Formula, Symmetry, Method, Result
monoclinic FeSi₂O₆, "C2/c, #15", r2SCAN+U+rVV10, valence-band density-of-states effective mass 6.7 mₑ; effective DOS Nv (T = 300 K) 4.4e+20 per cm³; energy separation to the next valence band of the same spin 0.00 eV
rhombohedral BaAgAuIn, "R3m, #160", r2SCAN, average Bader volume per Ba atom 30.0 Å^3; average Bader volume per Ag atom 26.1 Å^3; average Bader volume per Au atom 30.5 Å^3; average Bader volume per In atom 26.7 Å^3